Simulation summary

tetragonal Ag2CdO4 in I4_1/a, gap: HSE06, wavelength: 589, thickness: 500
functional: r2SCAN with independent particles and HSE06's gap, where absorption reaches 1 per μm
photon energy at which absorption reaches 1 per μm: 2.18 eV

Cs5GeO3(NH)(NH2) in P1, gap: HSE06, wavelength: 589, thickness: 500
functional: r2SCAN with independent particles and HSE06's gap, where absorption reaches 1 per μm
remark: by direct transitions alone, 0.75 eV above the indirect gap
photon energy at which absorption reaches 1 per μm: 4.09 eV

trigonal Mg3Si4(BF4)6F16 in P-3, gap: G0W0, wavelength: 150, thickness: 500
functional: r2SCAN with independent particles and G0W0's gap, where absorption reaches 1 per μm
remark: 0.33 eV above the gap
photon energy at which absorption reaches 1 per μm: 14.27 eV

t-hafnia, gap: HSE06, wavelength: 589, thickness: 500
functional: r2SCAN with independent particles and HSE06's gap, where absorption reaches 1 per μm
remark: by direct transitions alone, 0.09 eV above the indirect gap
photon energy at which absorption reaches 1 per μm: 6.46 eV

monoclinic Li2MgCdHfO5 in C2, gap: HSE06, wavelength: 589, thickness: 500
functional: r2SCAN with independent particles and HSE06's gap, where absorption reaches 1 per μm
remark: 0.45 eV above the gap
photon energy at which absorption reaches 1 per μm: 5.33 eV

orthorhombic NbVO5 in Pnma, gap: HSE06, wavelength: 589, thickness: 500
functional: r2SCAN with independent particles and HSE06's gap, where absorption reaches 1 per μm
remark: 0.40 eV above the gap
photon energy at which absorption reaches 1 per μm: 3.66 eV

ZrIBr in P31m, gap: HSE06, wavelength: 589, thickness: 500
functional: r2SCAN with independent particles and HSE06's gap, where absorption reaches 1 per μm
remark: by direct transitions alone, 0.14 eV above the indirect gap
photon energy at which absorption reaches 1 per μm: 1.23 eV